Simulation summary

* the reaction CH2NH* → CH2N* + H* on Al/Sc-terminated Al3Sc(111): harmonic transition-state theory on rev-vdW-DF2 (remark: this method missed its lab check on barriers) log10 of the forward rate constant in s⁻¹ (200 °C) 0.1, log10 of the forward rate constant in s⁻¹ (300 °C) 2.4, log10 of the forward rate constant in s⁻¹ (400 °C) 4.0, log10 of the backward rate constant in s⁻¹ (300 °C, per site at unit coverages) 1.3, log10 of the reaction probability per collision from the gas (300 °C) 0.0
* detachment of CH2CHCH2 from surface-bound Rh(CH2CHCH2), with both CH2CHCH2 and Rh staying adsorbed, on Rh(111): rev-vdW-DF2 Rh-C distance in the transition state (breaking bond) 2.18 Å, magnitude of the transition state's imaginary frequency (rigid slab) 103 cm-1, net Bader charge on the adsorbate in the transition state -0.09 e, zero-point correction to the forward barrier -0.07 eV
* the reaction COH* → CO* + H* on Mo(111): harmonic transition-state theory on rev-vdW-DF2 (remark: this method missed its lab check on barriers) log10 of the forward rate constant in s⁻¹ (200 °C) 10.9, log10 of the forward rate constant in s⁻¹ (300 °C) 11.4, log10 of the forward rate constant in s⁻¹ (400 °C) 11.7, log10 of the backward rate constant in s⁻¹ (300 °C, per site at unit coverages) 1.7
* amorphous Si3N4 with 4.3×10¹⁴ cm⁻² NH2 and 4.3×10¹⁴ cm⁻² NH, reaction N-H* + Ru(EtCp)2 → N-Ru(EtCp)* + EtCpH (Ru(EtCp)2 = bis(ethylcyclopentadienyl)ruthenium) at a full inhibitor layer of HCOOH (bound by HCOOH + NH2* → CHO2* + NH3; 4.3 per nm²), less one molecule per cell,, 1.16 nm² cell: ωB97M-V//r²SCAN+rVV10 (remark: not checked against measurements; its edge-sharing tetrahedra may be unusually reactive; one patch of a glass that a learned potential made; the slab has a lower form) reaction energy (from the separated reactants to the adsorbed products) 0.97 eV
* gaseous Ru(CO)4(NCMe)⁻, doublet, in loosely held pieces, anion of: (acetonitrile)tetracarbonylruthenium: ωB97X-D3(BJ) zero-point energy 2.115 eV
* SiCl2 adsorbed on Si-terminated ZrSi2(021) (axes c < a < b): r²SCAN+rVV10//rev-vdW-DF2 (remark: the same calculation in rev-vdW-DF2 missed its lab check) adsorption energy (negative if bound) -2.73 eV, formation energy (against HCl(g), SiH4(g) and H2(g)) -2.65 eV
* 4H-SiC (P63mc), interstitial Li, 4H polytype, charge +1: DFT-r2SCAN on-site force constant of Li (in any direction) 14.7 eV/Å²
* HfO2 (amorphous, 6.7 surface F per nm²), inhibitor layer of (dimethylamino)trimethylsilane (bound by SiMe3(NMe2) + F* → C2H6N* + SiC3H9F), 1.19 nm² cell: optB88-vdW//r²SCAN+rVV10 (remark: r2SCAN+rVV10 missed its lab check on layers' densities and losses; another form might fill its gaps; one patch of a glass that a learned potential made; the slab has a lower form; this layer may not form) saturation coverage (until sites run out or further molecules gain over 0.8 eV less than the first) 3.3 molecules per nm²